Simulation summary

Compound  Symmetry  Theory  Enthalpy of mixing ΔH_mix from the I-4 end members Sn2GeSiO8 and Hf2GeSiO8 [meV/atom]
monoclinic HfSnGeSiO8  C2  SevenNet-l3i5 (machine-learned potential)  -3.126
HfSn3Ge2Si2O16  C2  GGA-PBEsol  -3.822